Simulation summary

formula & space group & case & theory & result \\
\hline
WMoS$_{4}$ & #187 & - & PBE+D3(BJ) & minimum optical phonon frequency ω$_{min}$ at the Γ point (imaginary modes negative) 32.82 cm⁻¹; ε$_{∞}$ (isotropic average) 12.17 \\
Y$_{2}$S$_{2}$Se & #164 & - & PBE+D3(BJ) & minimum optical phonon frequency ω$_{min}$ at the Γ point (imaginary modes negative) -38.48 cm⁻¹ \\
NaNdO2 & I41/amd & on the lattice of NaGdO2 & MACE-MPA-0 (machine-learned potential) & minimum optical phonon frequency ω$_{min}$ at the Γ point (imaginary modes negative) 81.36 cm⁻¹ \\
1T-HfS2 & P-3m1 & - & LDA & minimum optical phonon frequency ω$_{min}$ at the Γ point (imaginary modes negative) 154.5 cm⁻¹ \\
GaAlP$_{2}$ & #31 & biaxially strained by -1.5% in the (001) plane & PBEsol & minimum optical phonon frequency ω$_{min}$ at the Γ point (imaginary modes negative) 90.24 cm⁻¹; ε$_{∞}$ (isotropic average) 9.360; long-wavelength index of refraction (isotropic average) 3.059 \\
Sr2TiPbO6 & Fm-3m & - & MACE-MPA-0 (machine-learned potential) & minimum optical phonon frequency ω$_{min}$ at the Γ point (imaginary modes negative) -167.1 cm⁻¹ \\
SnSi$_{3}$ & #115 & - & PBEsol & minimum optical phonon frequency ω$_{min}$ at the Γ point (imaginary modes negative) 91.97 cm⁻¹ \\
Hf$_{3}$Si$_{3}$N$_{8}$ & #146 & - & PET-MAD-S 1.6+D3(BJ) (machine-learned potential) & minimum optical phonon frequency ω$_{min}$ at the Γ point (imaginary modes negative) 77.65 cm⁻¹ \\
C15 ZrZn$_{2}$ & #227 & at p = 7.5 GPa & PBEsol & minimum optical phonon frequency ω$_{min}$ at the Γ point (imaginary modes negative) 112.9 cm⁻¹ \\
In2Al2SbAs3 & Pm & - & PET-OMat-S (machine-learned potential) & minimum optical phonon frequency ω$_{min}$ at the Γ point (imaginary modes negative) 51.17 cm⁻¹ \\
cubic SrTiO3 & Pm-3m & at 12 GPa & PET-MAD-S 1.6 (machine-learned potential) & minimum optical phonon frequency ω$_{min}$ at the Γ point (imaginary modes negative) 139.5 cm⁻¹ \\
CoAgAl$_{2}$ & #123 & under uniaxial strain of +1% in the [001] direction & PBEsol & minimum optical phonon frequency ω$_{min}$ at the Γ point (imaginary modes negative) 87.97 cm⁻¹ \\
InAlN$_{2}$ & #8 & - & PBE & minimum optical phonon frequency ω$_{min}$ at the Γ point (imaginary modes negative) 93.36 cm⁻¹ \\
CdZnS2 & P3m1 & - & CHGNet 0.3.0+D3(BJ) (machine-learned potential) & minimum optical phonon frequency ω$_{min}$ at the Γ point (imaginary modes negative) 39.56 cm⁻¹ \\
Fe9Ga2Si & I4/mmm & - & PET-OMat-S (machine-learned potential) & minimum optical phonon frequency ω$_{min}$ at the Γ point (imaginary modes negative) 110.2 cm⁻¹ \\
LiIn & #227 & - & PBE & minimum optical phonon frequency ω$_{min}$ at the Γ point (imaginary modes negative) 124.5 cm⁻¹ \\
Al$_{5}$P$_{4}$As & #44 & - & PBE & minimum optical phonon frequency ω$_{min}$ at the Γ point (imaginary modes negative) 90.38 cm⁻¹ \\
Ta$_{2}$CrC$_{3}$ & #71 & - & MACE-MPA-0 (machine-learned potential) & minimum optical phonon frequency ω$_{min}$ at the Γ point (imaginary modes negative) -73.32 cm⁻¹ \\
Rb$_{2}$CaH$_{2}$Cl$_{2}$ & #123 & - & SevenNet-l3i5+D3(BJ) (machine-learned potential) & minimum optical phonon frequency ω$_{min}$ at the Γ point (imaginary modes negative) 38.38 cm⁻¹ \\
Al$_{3}$As$_{2}$Sb & #156 & +1% equibiaxial strain in (0001), other strain components zero & PBEsol & minimum optical phonon frequency ω$_{min}$ at the Γ point (imaginary modes negative) 36.40 cm⁻¹ \\
MgLa$_{4}$P$_{4}$O & #215 & - & MACE-MPA-0 (machine-learned potential) & minimum optical phonon frequency ω$_{min}$ at the Γ point (imaginary modes negative) 49.61 cm⁻¹ \\
2H-ScCuO$_{2}$ & - & - & PET-OMat-S+D3(BJ) (machine-learned potential) & minimum optical phonon frequency ω$_{min}$ at the Γ point (imaginary modes negative) 23.58 cm⁻¹ \\
SnSi$_{7}$ & #215 & - & AM05 & minimum optical phonon frequency ω$_{min}$ at the Γ point (imaginary modes negative) 89.16 cm⁻¹ \\
TaNbRu$_{2}$ & #123 & biaxially strained by -1.2% in the (001) plane & PBE & minimum optical phonon frequency ω$_{min}$ at the Γ point (imaginary modes negative) 105.0 cm⁻¹ \\